Computed values

Zn3S2Se (P63mc) | r2SCAN+D3(BJ) (remark: doubtful: it includes the strain energy of another functional's geometry) | ΔEf -0.96 eV per atom
MnCoCuGe2 (Pmma) | GGA-PBE | ΔEf -0.14 eV per atom
Ga2NP (Amm2) | r2SCAN+D3(BJ) | ΔEf 0.04 eV per atom
Bi4Sr3 (Fdd2) | GGA-PBEsol | ΔEf -0.74 eV per atom
AgH4GaO4 (P2/m) | GGA-PBE (remark: doubtful: it includes the strain energy of another functional's geometry) | ΔEf -0.95 eV per atom
WSSe (P-6m2) | GGA-PBE (remark: doubtful: it includes the strain energy of another functional's geometry) | ΔEf -0.68 eV per atom
CaBaAsI (Pmm2) | GGA-PBE | ΔEf -1.28 eV per atom
ZrHfSi4 (F222) | r²SCAN (remark: doubtful: it includes the strain energy of another functional's geometry) | ΔEf -0.50 eV per atom
Si8C7Ge (P3m1) | MACE-MPA-0 (machine-learned potential) (remark: doubtful: it includes the strain energy of another functional's geometry) | ΔEf -0.13 eV per atom
IrCoRu2Si8 (R3m) | GGA-PBEsol | ΔEf -0.44 eV per atom
Nb2CAl (R-3m) | GGA-PBE | ΔEf -0.48 eV per atom
In3Au (I4/mmm) | SevenNet-l3i5 (machine-learned potential) | ΔEf -0.02 eV per atom
Sn3Au (Pm-3m) | PET-MAD-S 1.6 (machine-learned potential) | ΔEf 0.19 eV per atom
Zn3HgS2Te2 (P3m1) | PET-OMat-S (machine-learned potential) | ΔEf -0.44 eV per atom
ZnHg2Cd2Te5 (Imm2) | PBE+D3 | ΔEf -0.28 eV per atom
TaMnFe4 (P63mc) | GGA-PBEsol | ΔEf -0.12 eV per atom
HfPN3 (Amm2) | r²SCAN | ΔEf -1.12 eV per atom
TaInCa2O6 (I4/m) | GGA-PBEsol | ΔEf -2.74 eV per atom
SbGaS2Te (Imm2) | WC (remark: doubtful: it includes the strain energy of another functional's geometry) | ΔEf -0.16 eV per atom
TaTiCrN3 (P-3m1) | WC (remark: doubtful: it includes the strain energy of another functional's geometry) | ΔEf -1.41 eV per atom
InTlTe5 (I-4), I-4 ordered phase, 33% dissimilar pairs | GGA-PBEsol | ΔEf -0.11 eV per atom
Nb2Ta2HfGe5 (R3m) | rVV10 (remark: doubtful: it includes the strain energy of another functional's geometry) | ΔEf -0.03 eV per atom
VTiCN (P4/mmm) | AM05 (remark: doubtful: it includes the strain energy of another functional's geometry) | ΔEf -1.14 eV per atom
stannite copper cadmium tin sulfide | r²SCAN | ΔEf -0.53 eV per atom